Simulation summary

Q: What does LAK on r2SCAN geometries give for an O atom (bonded to 1 In and 2 Ga; 3.39 Å from the defect) at interstitial H (charge -1; as H on metal; nearest metals In at 1.7 Å, Ga at 1.9 Å, Ga at 2.9 Å, In at 3.4 Å and In at 3.5 Å) in amorphous InGaZnO₄ (remark: such values missed their lab check; a learned potential made the glass; usually not the lowest form at this charge)?
A: The quadrupole coupling C_Q of ¹⁷O is 5.24 MHz.